Calculations on a Si atom (bonded to 3 O at 1.60 to 1.65 Å and 1 Cl at 2.01 Å; bonded to the added Cl; 4.6 Å into the amorphous SiO2 from the interface at the Si face (0001) of 4H-SiC) at a Si dangling bond (backed by three O) with added Cl (charge 0; 5.0 Å into the amorphous SiO2 from the interface at the Si face (0001) of 4H-SiC) in a stack of SiO2 on the {0001} faces of 4H-SiC with HSE06 ΔSCF (remark: atoms' shifts narrowly missed their lab check; one small model of the interface; the frozen core made Si's shifts 12% too large in test molecules) yield a Si 2p core-level shift relative to the same atom in the defect-free structure of 0.72 eV.